DFT results

1. NH2NH(ads) → NHNH(ads) + H(ads) on the Mo(321) surface: r²SCAN+rVV10//rev-vdW-DF2 (remark: the same calculation in rev-vdW-DF2 missed its lab check) activation energy from the adsorbed reactant 0.83 eV
2. β-Si3N4(0001) slab capped with 6.0 NH2/nm² and 6.0 NH/nm², etch step (*N)2(*NH)Ti(NH2) + HCl(g) → (*N)2(*NH)TiCl + NH3(g) (HCl replacing NH2; Ti in place of the reacting Si atom), 1.50 nm² cell: HSE06-D3(BJ)//r²SCAN+rVV10 (remark: the saddle covers only a later part of the step) theoretical HOMO–LUMO gap of the thin slab at the transition state, including surface states 3.60 eV
3. ZrO2 (zirconium oxide) (space group No. 29), Sc_Zr, in the growth that favours it most, with chemical potentials relative to the elements of -8.01 eV for Sc and -8.99 eV for Zr: r²SCAN with HSE06 band edges (remark: not checked against measurements) energy of formation for net charge +1 with the electron chemical potential at the VBM 0.69 eV, energy of formation for net charge -1 with the electron chemical potential at the VBM 2.56 eV, defect formation energy E^f for a mid-gap Fermi level -0.19 eV
4. hydrogen-terminated 4H-SiC (000-1) with bilayer-height steps, reaction AlCH3(g) + H* → AlH(CH3)* (insertion in a surface bond) at a surface Si atom at a step's edge, 2.62 nm² cell: transition-state theory on ωB97M-V//r²SCAN+rVV10 with a CCSD(T) cluster correction (remark: not checked against measurements) log10 r (r in s⁻¹ per free site), from the gas phase at 1 Torr and 1100 °C -1.4, log10 r (r in s⁻¹ per free site), from the gas phase at 1 Torr and 1350 °C -0.7, log10 r (r in s⁻¹ per free site), from the gas phase at 1 Torr and 1600 °C -0.2, log k (base 10, s⁻¹) referenced to the adsorbed state, T = 1100 °C 6.8
5. oxygen interstitial (O_i) in amorphous In-Ga oxide with In:Ga = 1:1, at a site where it rests at charge 0 as a peroxide ion, with O bonded to Ga at 1.93 Å, Ga at 1.94 Å, and O bonded to Ga at 1.98 Å, In at 2.15 Å, Fermi level at the conduction band minimum, against ½O2: r2SCAN (remark: a learned potential made the glass; not checked against measurements, and a related check on crystals missed; one site in one model) ΔEf (charge 0) 1.03 eV
6. bare RuAl(110), surface Ru atom (bonded to H, 6 Al and 4 Ru, and to 2 Si of the adsorbate; 0.2 Å above the adsorbate-free surface's top heavy atom) beside reacted trisilylamine (split into H4NSi3 (on Al and Ru) and 5 × H (on Ru)), coverage 1.00 per nm²: RPBE ΔSCF on r²SCAN+rVV10 geometries (remark: its lab check passed, but had no case like this; its calibration, in a metal, may not carry over; other products may be lower) Ru 3d5/2 core-electron binding energy (CEBE) from EF on a scale anchored to one measured line 279.23 eV
7. aqueous-phase [InCl(H2O)5]2+, octahedral, singlet: B3LYP-D4/C-PCM with no outer waters O–H bond length for the most positively charged H 0.973 Å, E_ZPE 327.2 kJ mol⁻¹, number of atoms directly bonded to the indium atom 6
8. the gas-phase dissociative electron attachment e⁻ + FeI(CO)4 → Fe(CO)4 + I⁻: PBE0-D3(BJ)//ωB97X-D3(BJ) (remark: not checked against measurements; a ground state's spin is unsure) thermochemical reaction threshold ΔE(0 K) -0.76 eV
9. aqueous oxidation of the Si-Si bond of SiH3-SiH3 (a cluster model of silicon) by H2O2 with F⁻, 3 further explicit waters, etchant at 1 mol/L, its parts already together, an alternative to the lowest path found, multistep oxidation: ωB97M-V/C-PCM//B3LYP-D4 (remark: this method missed its lab check) Gibbs energy of activation at 25 °C taken as the largest increase from the reactants or any preceding minimum 97.2 kJ mol⁻¹
10. P-4m2 phase of Si3Ge with 1.5×10²¹ phosphorus atoms per cubic centimeter filling 12.5% of the germanium lattice positions, ordered alloy, periodic array of neutral dopants, at the undoped r2SCAN lattice, no spin-orbit coupling: LAK on r²SCAN geometries (remark: the same calculation in HSE06 missed its lab check; the sampled k-points may miss some valleys) Fermi energy referenced to the VBM 1.399 eV, m*_opt (electrons) 0.484 m_e, unscreened plasma frequency 2.07 eV
11. AlF3 (amorphous), reaction Al* + 3 F* + Ga(NMe2)3(g) → Al vacancy + AlF2(NMe2)(g) + GaF(NMe2)2(g) at a top Al atom (originally bonded to 5 F), 1.39 nm² cell: ωB97M-V//r²SCAN+rVV10 (remark: r2SCAN+rVV10 missed its lab check on which materials etch; one site of one small amorphous model) overall reaction energy per atom removed 4.37 eV
12. one Li adatom on free-standing monolayer 1H-MoS2 with two S vacancies, one per face at the closest possible separation, under 4% biaxial tensile strain: r²SCAN+rVV10 (remark: not checked against measurements) trans-sheet penetration energy barrier measured from the as-landed position 2.57 eV
13. a-Al2O3 (7.2 OH/nm²), O atom (bonded to C and Al, and to Al of the surface) of intact adsorbed AlMe2(OiPr), coverage 0.90 per nm²: r²SCAN on r²SCAN+rVV10 geometries (remark: one small patch, and a learned potential made the glass; the surface is metastable, as it has a lower form; a bond of the surface opens) ground-state Bader charge of O -1.43 e, Q_Bader of O (final state, incl. core-hole charge) -0.83 e, Bader electrons gained by the adsorbate upon core-hole creation (overestimates the charge transfer) 0.12
14. low-cristobalite SiO2(101) (single-silanol coverage: 4.9 nm⁻²), band of the bend of CH bonded to two C (mixed with the motion of the slab's own bonds; the 7th highest in wavenumber of 7 such; one mode per cell) at the reacting site after the step O-H* + SiPh(OMe)3 → O-SiPh(OMe)2* + MeOH, 1.6 nm² cell: rev-vdW-DF2 (remark: not checked against measurements; the product may have lower forms; less sure, as it couples to atoms that were held) out-of-plane IR intensity per cell 2.7 km/mol
15. AlMe2Cl adsorbed on TiN(111), with a full layer of F in the places of the next N, coverage 1.08 per nm², intact: r²SCAN+rVV10 (remark: an idealized termination) shortest bond length between an Al atom of the adsorbate and an F atom of the surface 2.12 Å, largest change in aluminum-chlorine bond length on adsorption 0.028 Å
16. a-MoO3 with 4.1 OH/nm² (Mo native oxide model), reaction O-H* + HfI4 → O-HfI3* + HI, 1.46 nm² cell: optB88-vdW//r²SCAN+rVV10 (remark: not checked against measurements; one patch of a glass that a learned potential made) ΔEr for forming the adsorbed products from the non-interacting reactants -1.32 eV